rMGGAC gives BaSrRhNiO6 (F-43m) a net moment of 0.5 μB/atom.
DFT-r2SCAN gives La3MnSb (P4mm) (remark: doubtful) a mean distance to the nearest neighbour of 2.665 Å.